Within HSE, SrAgSi₃ (space group I4mm, No. 107) is found to have a calculated band gap of 0.00 eV. Within r2SCAN+D3(BJ), HfTe₂ (hafnium(IV) telluride) (space group P6₃mc, No. 186) (at 3 GPa) is found to have a calculated band gap of 0.00 eV. Within HSE, CdSnGeZnO₄ (space group Pm, No. 6) is found to have a calculated band gap of 1.68 eV. Ga5Al3TeSe7 (space group P3m1) was studied in r2SCAN+D3(BJ), where its calculated band gap equals 0.84 eV. Mo4N3 (space group I4/mmm) was studied in HISS, where its calculated band gap equals 0.00 eV. Within r²SCAN, Fe₇Al₂ (space group P3̄m1, No. 164) (at 9 GPa) is found to have a calculated band gap of 0.00 eV. Within HISS, Sc₄TiO₄ (space group I4/m, No. 87) is found to have a calculated band gap of 0.00 eV. Mg₄TaPN₆ (space group Cm, No. 8) was studied in HSE, where its calculated band gap equals 3.91 eV. Ge₂As₂O (space group Cmc2₁, No. 36) was studied in vdW-DF3-opt2, where its calculated band gap equals 0.37 eV. MgHgS₂ (space group P3m1, No. 156) was studied in DD-RSH-CAM, where its calculated band gap equals 2.04 eV. In experiments on Li3N (P6/mmm), the band gap is 2.2 eV (300 K). Li₃N (trilithium nitride) (space group Pm3̄m, No. 221) was studied in BEEF-vdW, where its calculated band gap equals 0.97 eV. Within r2SCAN+D3(BJ)-ATM, Y5AlN6 (space group Cmmm) is found to have a calculated band gap of 0.75 eV.